r²SCAN on r²SCAN+rVV10 geometries run on hydroxyl-covered monoclinic HfO₂(1̄11) with OH densities of 2.3 nm⁻² (terminal) and 2.3 nm⁻² (bridging), surface Hf atom (bonded to 6 O, and to O of the adsorbate; 1.6 Å below the adsorbate-free surface's top heavy atom) beside the adsorbed product of the step O-H* + VOCl3 → O-VOCl2* + HCl, θ = 0.76 nm⁻² (remark: the product may have lower forms) finished: ground-state Bader charge of Hf = 2.67 e, Q_Bader of Hf (final state, incl. core-hole charge) = 2.83 e